Relaxed structures from a DFT study of B on Si's site next to vanadium (V, which isn't a vacancy) on Si's site in SiC (P63mc)

They can include metastable forms and reference structures, such as a clean host or a free molecule. Learned potentials proposed many of the starting structures, and made any amorphous part.

A periodic cell (BC200Si198V, charge -2, net moment 2 μB), relaxed in r2SCAN:
400
Lattice="15.3893 0 0 -7.6947 13.3275 0 0 0 20.1545" pbc="T T T"
Si -0.001 0.002 0.004
Si 3.077 0.002 0.002
Si 6.155 0.001 0.001
Si 9.234 0.001 0.001
Si 12.312 0.003 0.005
Si -1.539 2.666 0.005
Si 1.537 2.666 0.004
Si 4.615 2.666 0.003
Si 7.694 2.666 0.001
Si 10.774 2.666 0.005
Si -3.077 5.33 0.004
Si -0.001 5.33 0.004
Si 3.077 5.331 0.003
Si 6.155 5.331 0.001
Si 9.233 5.331 0.002
Si -4.617 7.997 0.001
Si -1.538 7.996 0.002
Si 1.538 7.995 0.003
Si 4.616 7.997 0.001
Si 7.694 7.997 0.001
Si -6.157 10.663 0.001
Si -3.078 10.663 0.001
Si 0 10.662 0.001
Si 3.078 10.662 0.001
Si 6.155 10.663 0.002
C 0 0.003 1.891
C 3.078 0.003 1.89
C 6.155 0.001 1.889
C 9.233 0 1.888
C 12.312 0.003 1.893
C -1.538 2.667 1.891
C 1.537 2.667 1.891
C 4.614 2.666 1.891
C 7.694 2.666 1.889
C 10.775 2.665 1.893
C -3.076 5.331 1.891
C -0.001 5.33 1.891
C 3.077 5.331 1.89
C 6.155 5.331 1.889
C 9.233 5.332 1.889
C -4.617 7.997 1.888
C -1.537 7.996 1.89
C 1.537 7.995 1.891
C 4.616 7.997 1.889
C 7.694 7.997 1.889
C -6.156 10.663 1.888
C -3.078 10.663 1.889
C 0 10.662 1.889
C 3.077 10.662 1.889
C 6.155 10.663 1.889
Si -0.002 1.782 2.536
Si 3.072 1.781 2.532
Si 6.154 1.778 2.523
Si 9.234 1.778 2.523
Si 12.319 1.782 2.538
Si -1.536 4.439 2.536
Si 1.537 4.442 2.531
Si 4.615 4.443 2.524
Si 7.695 4.443 2.523
Si 10.774 4.443 2.525
Si -3.077 7.108 2.522
Si 0 7.102 2.532
Si 3.077 7.107 2.524
Si 6.155 7.108 2.522
Si 9.234 7.108 2.522
Si -4.617 9.774 2.521
Si -1.539 9.772 2.523
Si 1.538 9.772 2.523
Si 4.617 9.774 2.523
Si 7.694 9.775 2.522
Si -6.156 12.441 2.522
Si -3.08 12.441 2.523
Si 0 12.44 2.522
Si 3.078 12.441 2.523
Si 6.156 12.441 2.525
C -0.002 1.781 4.423
C 3.069 1.783 4.424
C 6.153 1.778 4.415
C 9.233 1.777 4.413
C 12.324 1.785 4.432
C -1.537 4.44 4.423
C 1.539 4.443 4.415
C 4.617 4.444 4.416
C 7.695 4.443 4.416
C 10.773 4.444 4.414
C -3.078 7.111 4.411
C 0 7.098 4.424
C 3.078 7.108 4.416
C 6.156 7.109 4.416
C 9.234 7.109 4.415
C -4.617 9.774 4.413
C -1.539 9.772 4.416
C 1.538 9.772 4.415
C 4.617 9.774 4.416
C 7.695 9.774 4.415
C -6.154 12.439 4.411
C -3.08 12.441 4.416
C -0.001 12.439 4.415
C 3.077 12.44 4.413
C 6.156 12.44 4.414
Si 0.003 0.006 5.043
Si 3.073 0.008 5.045
Si 6.154 0.001 5.041
Si 9.234 0.001 5.041
Si 12.313 0.006 5.045
Si 4.609 2.666 5.045
Si 7.694 2.665 5.041
Si 10.778 2.665 5.045
Si -3.072 5.332 5.043
Si 3.072 5.329 5.045
Si 6.154 5.33 5.042
Si 9.237 5.33 5.043
Si -4.614 7.997 5.04
Si -1.535 7.99 5.045
Si 1.535 7.991 5.045
Si 4.615 7.997 5.042
Si 7.695 7.998 5.041
Si -6.155 10.666 5.04
Si -3.078 10.663 5.041
Si 0 10.661 5.041
Si 3.077 10.663 5.041
Si 6.156 10.667 5.043
Si -1.519 2.678 5.112
Si 1.522 2.678 5.083
Si 0.002 5.311 5.083
C 3.067 0.014 6.929
C 6.153 0.001 6.928
C 9.234 0.001 6.928
C 12.313 0.006 6.919
C 4.603 2.669 6.928
C 7.692 2.666 6.926
C 10.778 2.665 6.919
C -3.078 5.341 6.914
C 3.079 5.333 6.927
C 6.155 5.332 6.928
C 9.235 5.332 6.929
C -4.616 7.999 6.925
C -1.533 7.981 6.929
C 1.535 7.984 6.928
C 4.617 7.997 6.928
C 7.695 7.998 6.928
C -6.154 10.663 6.925
C -3.079 10.662 6.927
C -0.001 10.66 6.928
C 3.077 10.661 6.926
C 6.157 10.664 6.929
C -7.687 13.323 6.914
C -1.451 2.717 7.006
C 1.459 2.721 6.955
C 0.007 5.235 6.955
Si 1.512 0.935 7.554
Si 4.608 0.894 7.556
Si 7.695 0.89 7.558
Si 10.783 0.895 7.556
Si 13.872 0.902 7.564
B 0.051 3.584 7.562
Si 3.034 3.553 7.557
Si 6.147 3.553 7.558
Si 9.241 3.551 7.561
Si 12.334 3.567 7.564
Si -1.512 6.174 7.554
Si 1.515 6.184 7.557
Si 4.611 6.217 7.558
Si 7.696 6.218 7.559
Si 10.781 6.22 7.56
Si -3.072 8.877 7.557
Si 0 8.876 7.556
Si 3.071 8.879 7.558
Si 6.155 8.888 7.559
Si 9.237 8.888 7.558
Si -4.621 11.561 7.557
Si -1.54 11.551 7.557
Si 1.539 11.551 7.558
Si 4.618 11.559 7.561
Si 7.699 11.559 7.56
C 0.132 3.631 9.261
C 13.856 0.737 9.404
C 1.537 0.888 9.45
C 12.183 3.636 9.404
C -1.541 6.219 9.45
C 4.618 0.888 9.453
C 7.693 0.888 9.454
C 10.774 0.89 9.452
C 3.103 3.555 9.451
C 6.154 3.555 9.453
C 9.207 3.553 9.455
C 1.552 6.242 9.451
C 4.618 6.221 9.453
C 7.692 6.221 9.454
C 10.759 6.246 9.454
C -3.077 8.888 9.453
C 0 8.887 9.453
C 3.077 8.885 9.453
C 6.155 8.883 9.454
C 9.234 8.886 9.453
C 4.602 11.529 9.455
C 7.711 11.527 9.454
C -4.615 11.551 9.453
C -1.539 11.551 9.453
C 1.537 11.55 9.454
V -1.494 2.692 9.926
Si 1.523 2.693 10.027
Si 0.015 5.305 10.027
Si 3.069 0.007 10.068
Si 6.154 0.001 10.073
Si 9.239 0.004 10.072
Si 4.617 2.669 10.071
Si 7.687 2.667 10.074
Si 10.768 2.681 10.068
Si 3.074 5.329 10.068
Si 6.154 5.331 10.072
Si 9.234 5.332 10.071
Si 12.298 5.337 10.069
Si -4.62 8.003 10.074
Si -1.538 7.986 10.068
Si 1.541 7.996 10.071
Si 4.615 7.996 10.072
Si 7.695 7.997 10.073
Si -6.152 10.657 10.074
Si -3.078 10.662 10.072
Si -0.001 10.661 10.073
Si 3.075 10.656 10.074
Si 6.156 10.663 10.071
Si 4.628 13.317 10.068
Si 7.692 13.314 10.069
C 1.531 2.669 11.945
C -0.001 5.323 11.945
C 3.076 0.001 11.963
C 6.155 0 11.966
C 9.233 0 11.966
C -1.539 2.666 12.029
C 4.616 2.665 11.965
C 7.691 2.664 11.967
C 10.769 2.666 11.966
C -3.081 5.335 11.967
C 3.077 5.331 11.964
C 6.155 5.331 11.965
C 9.233 5.331 11.965
C -4.617 8 11.968
C -1.54 7.996 11.963
C 1.537 7.997 11.965
C 4.616 7.997 11.965
C 7.694 7.997 11.966
C -6.153 10.661 11.968
C -3.078 10.663 11.966
C -0.001 10.662 11.966
C 3.074 10.661 11.967
C 6.155 10.662 11.965
C -7.693 13.324 11.967
C 4.614 13.325 11.966
Si -0.017 1.788 12.582
Si 3.064 1.784 12.58
Si 6.152 1.778 12.594
Si 9.237 1.78 12.592
Si 12.329 1.788 12.584
Si -1.539 4.423 12.582
Si 1.529 4.437 12.579
Si 4.612 4.442 12.59
Si 7.695 4.442 12.592
Si 10.778 4.44 12.589
Si -3.078 7.103 12.592
Si -0.002 7.094 12.58
Si 3.075 7.105 12.59
Si 6.155 7.108 12.592
Si 9.235 7.108 12.592
Si -4.617 9.774 12.595
Si -1.539 9.77 12.591
Si 1.538 9.771 12.594
Si 4.616 9.775 12.592
Si 7.694 9.776 12.592
Si -6.16 12.443 12.592
Si -3.081 12.441 12.591
Si 0 12.44 12.592
Si 3.082 12.442 12.592
Si 6.156 12.446 12.589
C 0.009 1.772 14.498
C 3.076 1.778 14.486
C 6.154 1.777 14.493
C 9.231 1.777 14.493
C 12.302 1.773 14.499
C 1.536 4.442 14.487
C 4.616 4.443 14.491
C 7.694 4.443 14.492
C 10.773 4.442 14.493
C -1.539 4.454 14.498
C -3.079 7.111 14.493
C 0 7.107 14.486
C 3.077 7.108 14.491
C 6.155 7.108 14.491
C 9.233 7.108 14.492
C -4.617 9.774 14.494
C -1.539 9.774 14.491
C 1.538 9.773 14.493
C 4.616 9.774 14.492
C 7.694 9.774 14.492
C -6.155 12.438 14.493
C -3.079 12.44 14.491
C -0.001 12.439 14.492
C 3.076 12.438 14.493
C 6.155 12.44 14.493
Si 0.001 0.004 15.113
Si 3.076 0.003 15.11
Si 6.155 0 15.112
Si 9.234 0.001 15.112
Si 12.31 0.004 15.113
Si -1.539 2.666 15.099
Si 1.536 2.664 15.111
Si 4.613 2.665 15.11
Si 7.694 2.665 15.112
Si 10.774 2.663 15.113
Si -3.075 5.331 15.113
Si -0.003 5.33 15.111
Si 3.073 5.329 15.109
Si 6.154 5.33 15.112
Si 9.236 5.33 15.112
Si -4.616 7.996 15.113
Si -1.538 7.994 15.11
Si 1.536 7.995 15.11
Si 4.615 7.997 15.112
Si 7.694 7.997 15.112
Si -6.156 10.664 15.113
Si -3.078 10.663 15.112
Si -0.001 10.662 15.112
Si 3.077 10.663 15.112
Si 6.155 10.666 15.112
C -0.001 -0.001 17.007
C 3.077 0.001 17.003
C 6.155 0 17.004
C 9.233 0 17.005
C 12.311 -0.001 17.007
C -1.539 2.666 17.002
C 1.54 2.667 17.006
C 4.615 2.666 17.003
C 7.694 2.666 17.005
C 10.77 2.667 17.007
C -3.08 5.332 17.007
C 0.001 5.332 17.006
C 3.077 5.331 17.003
C 6.155 5.331 17.004
C 9.233 5.331 17.005
C -4.618 7.997 17.005
C -1.539 7.996 17.003
C 1.538 7.996 17.003
C 4.616 7.997 17.004
C 7.694 7.997 17.004
C -6.157 10.662 17.005
C -3.078 10.663 17.005
C -0.001 10.662 17.004
C 3.077 10.662 17.005
C 6.155 10.662 17.005
Si 1.537 0.89 17.635
Si 4.615 0.89 17.634
Si 7.694 0.889 17.634
Si 10.773 0.89 17.636
Si 13.85 0.891 17.634
Si -0.002 3.554 17.633
Si 3.076 3.554 17.635
Si 6.154 3.554 17.634
Si 9.234 3.554 17.636
Si 12.313 3.554 17.634
Si -1.539 6.218 17.635
Si 1.538 6.219 17.635
Si 4.615 6.219 17.634
Si 7.694 6.219 17.634
Si 10.773 6.219 17.636
Si -3.078 8.885 17.634
Si 0 8.884 17.634
Si 3.076 8.885 17.634
Si 6.155 8.886 17.634
Si 9.233 8.886 17.634
Si -4.618 11.552 17.634
Si -1.539 11.551 17.634
Si 1.539 11.551 17.634
Si 4.616 11.552 17.636
Si 7.694 11.552 17.636
C 1.539 0.889 19.532
C 4.616 0.889 19.531
C 7.694 0.889 19.531
C 10.772 0.889 19.533
C 13.85 0.89 19.532
C -0.001 3.554 19.531
C 3.077 3.555 19.532
C 6.154 3.554 19.531
C 9.233 3.554 19.533
C 12.312 3.554 19.532
C -1.539 6.22 19.532
C 1.539 6.22 19.532
C 4.616 6.22 19.531
C 7.694 6.22 19.531
C 10.772 6.22 19.532
C -3.078 8.885 19.531
C 0 8.885 19.531
C 3.077 8.885 19.531
C 6.155 8.885 19.531
C 9.233 8.885 19.531
C -4.617 11.552 19.531
C -1.539 11.551 19.531
C 1.538 11.551 19.531
C 4.616 11.551 19.533
C 7.694 11.551 19.532
